Calculated properties

| Crystal | Symmetry | System | Theory | Remark | Result |
|---|---|---|---|---|---|
| Zr3PdNiCuAl3 | P-6 | - | HSE06 | - | average DOS within approximately ±0.4 eV of the Fermi level 0.465 states/eV per atom |
| Ni₂Cu (001) | C2/c | film 10.1 angstroms in thickness | HSE06 | doubtful: the cells may be in different spin or electronic states, so their differences needn't come from the stated change | average DOS within approximately ±0.2 eV of the Fermi level 0.229 states/eV per atom; degree of spin polarisation around EF 7.49 %; maximum local spin moment 0.973 μB |
| ZrGa₂ | Cmmm | Hf substitutional on Zr, doped with 12.5% hafnium | r2SCAN | - | cell length a 3.981 Å; b 12.89 Å; length of lattice vector c 4.124 Å; ⟨d⟩ from the doped site to its 12 NNs 2.935 Å; per-atom volume change ΔV/V0 -0.397 % |
| Hg₃S₂Te (010) | Cc | film 6.5 angstroms in thickness | PBEsol | - | specific surface energy 0.22 J/m^2 |